First-principles data

Compound  Symmetry  Case  Functional  r2SCAN E_ads(H2, molecular) [eV]
HfZr2O6 (hafnium zirconium oxide)  No. 136  (110) slab  r2SCAN meta-GGA  -0.23
Sr2ThO4  Pbam  (111) surface  r2SCAN meta-GGA  -0.16
beta-K2SO4-type Ba2SiO4  -  (001) slab  r2SCAN meta-GGA  -0.10
Ba13W10O39 (barium tungsten oxide)  No. 166  (0001) slab  r2SCAN meta-GGA  -0.07
TiTa2Si6 (titanium tantalum silicide)  No. 21  (001) slab  r2SCAN meta-GGA  -0.58
InRh12Sb10Se13  No. 143  (10-11) slab  r2SCAN meta-GGA  -0.77
InHf4S8 (indium hafnium sulfide)  No. 216  (100) slab  r2SCAN meta-GGA  -0.13
TiIrO4  Cmmm  (100) surface  r2SCAN meta-GGA  -0.18
CsZr3Se6 (cesium zirconium selenide)  No. 12  (001) slab  r2SCAN meta-GGA  -0.07
In3O4 (indium oxide)  No. 227  (111) slab  r2SCAN meta-GGA  -0.12
Ti3SiC  No. 63  (130) slab  r2SCAN meta-GGA  -0.51
La4IrO7 (lanthanum iridium oxide)  No. 12  (20-1) slab  r2SCAN meta-GGA  -0.09
Y6Mg3O2N2H2Se6  P-1  (1-22) surface  r2SCAN meta-GGA  -0.15
La3Sb2Se3  No. 129  (110) slab  r2SCAN meta-GGA  -0.14
Li10Mg2O7 (lithium magnesium oxide)  No. 12  (11-1) slab  r2SCAN meta-GGA  -0.10
Sc7TiAs8 (scandium titanium arsenide)  No. 225  (100) slab  r2SCAN meta-GGA  -0.15